First-principles data

Q: What does r2SCAN give for Li2Cu2H [R-3m, #166]?
A: The bulk resistivity at room temperature is 5.8 uOhm cm.

Task: estimate the PBEsol result for HfTaC2 [P4/mmm, #123].
Answer: bulk resistivity at room temperature 14.6 uOhm cm